r2SCAN predicts that NiAuTe (#216) has an E_f of 0.03 eV atom⁻¹.
HSE06 predicts that LuCd2 (#191) (remark: doubtful: it includes the strain energy of another functional's geometry) has an E_f of -0.29 eV atom⁻¹.
r2SCAN+D3(BJ)-ATM predicts that Ba2Sr2AsSbCl2 (P2/m) has an E_f of -1.92 eV atom⁻¹.
PBEsol gives Sr2Ca2Mg2Sb3As (#8) an E_f of -0.98 eV atom⁻¹.
LDA predicts that Sn2Zn2S2TeSe (Pm) has an E_f of -0.42 eV atom⁻¹.
SevenNet-0 (machine-learned potential) gives Rb2TeO2F4 (#87) an E_f of -2.07 eV atom⁻¹.
PET-MAD-S 1.6 (machine-learned potential) predicts that ZrVB4 (#191) has an E_f of -0.91 eV atom⁻¹.
PBEsol gives Zr3TiIn2C2 (#156) an E_f of -0.76 eV atom⁻¹.
r2SCAN gives NaGaSe2O8 (#12) an E_f of -1.19 eV atom⁻¹.
optB88-vdW predicts that PdGe (palladium monogermanide) (#166) (remark: doubtful: it includes the strain energy of another functional's geometry) has an E_f of -0.18 eV atom⁻¹.
LDA predicts that Sn2TiTe6 (R-3) (remark: doubtful: it includes the strain energy of another functional's geometry) has an E_f of -0.26 eV atom⁻¹.
LDA gives Ti4AuAsO2 (#187) an E_f of -1.76 eV atom⁻¹.
HSE06 gives BAl3N3P (Amm2) an E_f of -0.97 eV atom⁻¹.
TM gives In2ZrCl6 (#164) an E_f of -1.49 eV atom⁻¹.
PBEsol gives Co2Ag3 (#166) an E_f of 0.39 eV atom⁻¹.
MACE-MPA-0 (machine-learned potential) gives Fe4GaAlSn2 (Pmmm) (remark: doubtful: it relaxed to a cell whose proportions differ from the given one's by over 8%) an E_f of 0.09 eV atom⁻¹.
PBEsol predicts that KGaS2 (I4/mcm) has an E_f of -1.04 eV atom⁻¹.
PBEsol predicts that PbGe8Si3 (#156) has an E_f of 0.12 eV atom⁻¹.
HSE06 gives Nb3CoAl3Ge2 (#189) an E_f of -0.39 eV atom⁻¹.
r2SCAN-L gives CuInSn (F-43m) an E_f of 0.01 eV atom⁻¹.
r2SCAN+D4 predicts that Cu2GaBS4 (#82) has an E_f of -0.64 eV atom⁻¹.
PBEsol gives ZrInZn2 (#119) an E_f of -0.10 eV atom⁻¹.
PBEsol predicts that CsIrSe2 (#194) has an E_f of -0.62 eV atom⁻¹.
LDA+SOC gives CdAs2 (cadmium diarsenide) (#164) (remark: doubtful: it includes the strain energy of another functional's geometry) an E_f of 0.09 eV atom⁻¹. Experimentally, CdAs2 (tetragonal, I4122) has a formation enthalpy of -17.5 kJ/mol, or -0.0605 eV/atom (298 K).